r2SCAN+rVV10 run on a-SiO₂ functionalized with OH at 4.1 groups/nm², Si atom (in a molecule with no bond to the surface; bonded to 3 H and N) of intact adsorbed SiH3(NiPr2), adsorbate coverage of 0.69 per nm² (remark: one small patch, and a learned potential made the glass; the surface is metastable, as it has a lower form; at best metastable, as a reacted form is lower) finished: min. Si-H bond distance = 1.48 angstrom, maximum bond distance r_max(Si–H) = 1.49 angstrom, Si-N bond distance = 1.76 angstrom, vertical offset Δz from the highest non-H atom of the pre-adsorption surface = 1.6 angstrom
hybrid DFT (HSE06) run on 3C-silicon carbide (F-43m), O-vacancy pair (O_C–V_Si), 3C polytype, charge 0, spin 1, about C3v symmetry, nucleus: Si with 4 C at 1.88 to 1.89 Å, 4.66 Å from the atom with the most spin, mean of 6 alike (remark: the isotropic part lacks core polarization) finished: eigenvalue of A(²⁹Si) closest to zero = -1.09 MHz, ²⁹Si hyperfine parameter A_2 (principal values ordered by magnitude) = -1.17 MHz, ²⁹Si principal hyperfine coupling constant of largest magnitude = -2.44 MHz
hybrid DFT (HSE06) run on zinc-blende SiGe (F-43m), Re on Si's site, an ordered alloy, net spin 1 μB at charge 0 and 0 μB at charge -1 (remark: such energies were too low in their lab check) finished: vertical emission energy for radiative capture of an electron by the defect in charge state 0 = 0.60 eV, vertical absorption energy for exciting an electron from the defect at charge -1 to the conduction band = 0.69 eV, E_em for hole capture at q = -1 (vertical, if radiative) = 0.40 eV, vertical valence-band-to-defect transition energy, initial charge 0 = 0.49 eV
r2SCAN+rVV10 run on wurtzite Al0.75Sc0.25N with Zr on 6.25% of the cation sites and compensating vacancies on 2.08% of the cation sites, (0001) film at +1% biaxial strain, one quasi-random Al32Sc12Zr3N48 cell finished: effective coordination number of Al = 4.0, average first-shell bond length of Al = 1.909 angstrom, effective coordination number of Sc = 4.1, average first-shell bond length of Sc = 2.098 angstrom, effective coordination number of Zr = 4.5, average first-shell bond length of Zr = 2.111 angstrom
DD-PBE0 on HSE06 geometries run on bixbyite indium oxide, vacancy-H pair (V_In–Hᵢ), charge -1, spin 1/2, on the In site with 6 O at a mean 2.19 Å, about C1 symmetry, nucleus: In with 6 O at 2.06 to 2.29 Å, 2.29 Å from the atom with the most spin (remark: this charge is never the stable one; the sign means little, as η is near 1) finished: quadrupolar coupling constant C_Q of ¹¹⁵In = 198 MHz
DFT (r2SCAN) run on amorphous In-Ga-Zn oxide (In:Ga:Zn = 5:1:6), Zn atom (bonded to 4 O; 3.58 Å from the defect) at an O vacancy (charge +2; the missing O was bonded to 1 In, 1 Ga and 2 Zn; nearest metals Zn at 2.0 Å, Ga at 2.1 Å, In at 2.3 Å, Zn at 2.8 Å and Zn at 3.0 Å) (remark: such values missed their lab check; a learned potential made the glass) finished: ⁶⁷Zn NMR quadrupolar coupling parameter C_Q = -8.3 MHz, quadrupole asymmetry parameter η = 0.89
r2SCAN+rVV10//rev-vdW-DF2 run on CH₃N(ads) → CH₃(ads) + N(ads) on the Cu(111) surface (remark: not checked against measurements) finished: surface reaction energy ΔE, each adsorbate in its own cell = 1.20 eV
optB88-vdW//r2SCAN+rVV10 run on amorphous HfO₂ bearing 6.7 fluorine atoms per square nanometer, reaction MoF6 → MoF5* + F* (with one of the surface's O pulled off it and onto the Mo in the product's settled form), 1.19 nm² surface unit cell (remark: r2SCAN+rVV10 missed its lab check on barriers; includes a rearrangement of the surface; one patch of a glass that a learned potential made; the slab has a lower form) finished: E_a from the adsorbed state = 0.04 eV
HSE06 on r2SCAN geometries run on amorphous InGaZnO_x (In/Ga/Zn molar ratio 2/1/1), O atom (bonded to 2 In and 2 Zn; 3.89 Å from the defect) at an O vacancy (charge +2; the missing O was bonded to 2 In and 1 Ga; nearest metals In at 2.2 Å, Ga at 2.7 Å, Zn at 2.7 Å, In at 2.7 Å and Zn at 3.0 Å) (remark: such values missed their lab check; a learned potential made the glass; the sign means little, as η is near 1) finished: ¹⁷O NMR quadrupolar coupling parameter C_Q = -3.76 MHz
PBEsol ΔSCF on r2SCAN+rVV10 geometries run on hydroxylated anatase TiO₂(001) surface (4.7 terminal OH/nm²), N atom (in C4H12N2Ti; bonded to 2 C and Ti, and to Ti of the surface) of the adsorbed product of the step O-H* + O-Ti(NMe2)3* → (O)2Ti(NMe2)2* + HNMe2 (earlier: Ti(NMe2)4 binds at O-H and loses NMe2 as HNMe2), adsorbate coverage of 0.78 per nm² (remark: not checked against measurements; the real surface's full reconstruction is left out; the product may have lower forms) finished: shift in nitrogen 1s binding energy from that of nitrogen bonded to 2 C and Ti in gaseous tetrakis(dimethylamino)titanium = 0.77 eV
RPBE//rev-vdW-DF2 run on SiCl₃CH₃* → CH₃* + SiCl₃* reaction on silicon-terminated MnP-type RhSi(011) (axes b < a < c) (remark: not checked against measurements) finished: surface reaction energy ΔE, each adsorbate in its own cell = -0.46 eV
HSE06-D3(BJ)//r2SCAN+rVV10 run on AlN(0001) with 0.75 ML NH₂ + 0.25 ML NH₃ on the surface Al atoms, MoO2Br2 adsorbed, 1.00 nm² surface unit cell (remark: not checked against measurements; includes a surface proton's move; the polar slab has an unscreened field) finished: adsorption energy of the intact molecule, negative when bound = -1.14 eV
r2SCAN-D4//ωB97X-D3(BJ) run on the reactant complex of the gas-phase oxidative addition Ir(acac)(CO) + HI → IrH(acac)I(CO), singlet; acac: acetylacetonate (remark: not checked against measurements) finished: ΔH(298 K) relative to separated reactants = -125.1 kJ mol⁻¹
RPBE ΔSCF on r2SCAN+rVV10 geometries run on bare (001) surface of C54-TiSi₂, In atom (in C2H6In; bonded to 2 C, and to 2 Si and 2 Ti of the surface) of reacted InMe3 (split into C2H6In (on Si and Ti) and CH3 (on Si)), adsorbate coverage of 0.64 per nm² (remark: its lab check passed, but had no case like this; the thin slab distorts; the surface is metastable, as it has a lower form; its calibration, in a metal, may not carry over; other products may be lower) finished: In 3d5/2 BE (vs. E_F, one-point calibration to experiment) = 444.13 eV
LAK on r2SCAN geometries run on a-InGaZnO₄ at a low density of 4.75 g/cm³, Zn atom (bonded to 4 O; 2.45 Å from the defect) at an O vacancy holding one H (charge -1; as H on metal; the missing O was bonded to 2 In and 1 Zn; nearest metals In at 2.1 Å, In at 2.1 Å, Zn at 2.2 Å, Zn at 2.7 Å and Zn at 3.6 Å) (remark: such values missed their lab check; a learned potential made the glass; metals trap two of the electrons, and in HSE06 such forms are almost never as stable as charge +1) finished: ⁶⁷Zn NMR quadrupolar coupling parameter C_Q = 30.6 MHz
transition-state theory on ωB97M-V//r2SCAN+rVV10 with a CCSD(T) cluster correction run on H-terminated Si(110) except at the reaction site, reaction SnH3* → SnH* + H2(g) (elimination from an adsorbed fragment; the group's H leaves with one of its own H atoms) at two bonded surface atoms (Si-SnH3 and Si-H), surface cell area 1.25 nm² (remark: not checked against measurements; a higher saddle may lie on the way; the surface rearranged as it relaxed) finished: log k (base 10, s⁻¹), 400 °C = 2.4, log k (base 10, s⁻¹), 600 °C = 5.0, log k (base 10, s⁻¹), 800 °C = 6.5, log k (base 10, s⁻¹), 1000 °C = 7.6
CCSD(T)//ωB97X-D3(BJ) run on gas-phase bond fission of HNO yielding NH + O (remark: not checked against measurements) finished: BDE at 0 K = 5.02 eV
DFT (r2SCAN) run on wurtzite zinc oxide (P6₃mc), N-Sn pair (N_O–Sn_Zn), net charge +1 e (remark: such values missed their lab check, which had only other elements) finished: initial-state Zn 2p core-level shift (CLS) in binding energy vs. pristine bulk, mean over 3 atoms 2.5 Å from the defect centre = 0.36 eV, Zn 2p binding energy shift relative to defect-free bulk in the initial-state approximation (single atom 3.1 Å from the defect centre) = 0.62 eV, initial-state Zn 2p core-level shift (CLS) in binding energy vs. pristine bulk, mean over 4 atoms 3.5 Å from the defect centre = 0.64 eV
optB88-vdW//r2SCAN+rVV10 run on Cu₂O(100) with 5.6 bridging OH/nm² (model of native copper oxide), reaction O-H* + AlMe2(OiPr) → O-AlMe(OiPr)* + CH4 (AlMe2(OiPr) = isopropoxodimethylaluminium), 1.43 nm² surface unit cell (remark: not checked against measurements) finished: ΔE_r for forming the adsorbed products from the non-interacting reactants = -2.48 eV, reaction energy from the separated reactants to the separated products = -2.20 eV, annealed-surface reaction energy, separated reactants to separated products = -2.47 eV, by-product desorption energy = 0.28 eV
hybrid DFT (HSE06) run on wz-AlN:Mg,Ge with 12.5% Mg and 12.5% Ge as percentages of all cation sites, zero pressure, one Al₃₆Mg₆Ge₆N₄₈ SQS (remark: not checked against measurements) finished: unit-cell edge length a = 3.138 angstrom, c-axis lattice parameter = 5.022 angstrom
B2GP-PLYP-D3(BJ)//ωB97X-D3(BJ) run on gas-phase dissociative ionization e⁻ + Si(NMe2)(OMe) → Si(NMe2) + OCH3⁺ (rearranged) + 2 e⁻ (remark: not checked against measurements) finished: thermochemical onset at 0 K = 11.73 eV
scalar-relativistic r2SCAN run on an isolated pair of neutral Te and W atoms, lowest electronic state found, the interaction energy over the bare nuclei's repulsion (remark: not checked against measurements) finished: interatomic screening function at 0.9 Å separation = 0.00763, interatomic screening function at 1 Å separation = 0.00541
HISS run on near-interface oxygen vacancy at SiO₂/4H-SiC(11-20), 4.7 Å into the amorphous SiO2 from interface 2, at a site bonded to 2 Si, Fermi level at the VBM of 4H-SiC, against O2 molecules (remark: one site in one model; not converged with the cell's size; not checked against measurements) finished: formation energy of the +2 charge state = 3.19 eV
hybrid DFT (HSE06) run on CuAu-ordered Ga₀.₅Al₀.₅As, B interstitial, ordered alloy, chemical potentials referenced to the elemental phases (remark: a lower state may be missing; not checked against measurements) finished: formation energy with the Fermi level at midgap = 4.01 eV, thermodynamically stable charge state at E_F = E_VBM + E_g/2 = 1 e, defect formation energy ΔH_D,q (q = +1, E_F = E_V) = 3.08 eV, defect formation energy ΔH_D,q (q = -1, E_F = E_V) = 5.67 eV